DFT results

Q: What does HSE06 give for a two-dimensional structure of PtAsF (+3% in-plane uniaxial strain perpendicular to the shortest lattice vector) (remark: doubtful)?
A: The ionization potential is 6.75 eV.

Q: What does HSE06 give for tetragonal RbGeBr2I (P4/mmm, No. 123)?
A: The calculated band gap is 0.78 eV.

Task: estimate the PET-MAD-S 1.6 (machine-learned potential) result for HfZrTi2Si4 (Pmmm).
Answer: volume 16.1 Å³ per atom

Task: estimate the r2SCAN result for monoclinic Ti2Ta2Si3Ge (Pm, No. 6) (with the lattice vectors of W2Ti2Si3Ge).
Answer: density of states within about 0.2 eV of the Fermi level 0.537 states/eV per atom

Q: What does MACE-MPA-0 (machine-learned potential) give for monoclinic GaInSTe (Pm, No. 6)?
A: The volume is 31.0 Å³ per atom.

Task: estimate the PBE result for cubic Cd2RuLi (Fm-3m, No. 225) (with the lattice vectors of LiRuGa2).
Answer: density of states within about 0.2 eV of the Fermi level 0.431 states/eV per atom and mean Fermi velocity 5.576 10⁵ m/s

Q: What does SevenNet-0 (machine-learned potential) give for tetragonal TaZrCa2O6 (P4/mmm, No. 123)?
A: The energy of formation is -2.93 eV per atom.

Q: What does PET-OMat-S (machine-learned potential) give for tetragonal ordered Rh3Ge0.5Si0.5 (P4/mmm, No. 123)?
A: The energy of formation is -0.29 eV per atom.